Computed values

compound & case & functional & remark & result \\
\hline
a-SiO$_{2}$ (4.1 OH/nm²) & reaction O-H* + MoCl5 → O-MoCl4* + HCl at a full inhibitor layer of (dimethylamino)trimethylsilane (bound by SiMe3(NMe2) + H* → SiC3H9* + C2H7N; 2.8 per nm²), lateral cell area: 1.45 nm² & HSE06-D3(BJ)//r2SCAN+rVV10 & not checked against measurements; an unconfirmed saddle; one patch of a glass that a learned potential made; the slab has a lower form & transition-state energy (relative to the separated reactants) 1.75 eV; activation barrier (from the adsorbed state) 2.48 eV; shift of the transition-state energy by the inhibitor (inhibited less uninhibited surface, each at its best site) 2.26 eV \\
a-InGaZnO$_{4}$ cooled at a rate of 3 × 10¹² K/s & Zn atom (bonded to 4 O; 3.84 Å from the defect) at an O vacancy (charge 0; the missing O was bonded to 3 Ga; nearest metals Ga at 1.7 Å, Ga at 1.9 Å, Ga at 2.4 Å, Ga at 2.8 Å and Zn at 3.3 Å) & HSE06 on r2SCAN geometries & such values missed their lab check; a learned potential made the glass & quadrupole coupling C_Q of ⁶⁷Zn -14.8 MHz \\